Computed values

threefold F beside Y in HfO2, 2 nm on 1.17 nm of SiO2 was studied in VASP (PBEsol, Makov-Payne), where its binding energy equals 0.518 eV, its log10 V_t shift (mV) equals -0.871, its base-10 logarithm of the gate leakage current density in A·cm⁻² equals -2.36 and its base-10 logarithm of the telegraph noise in µV equals 1.82.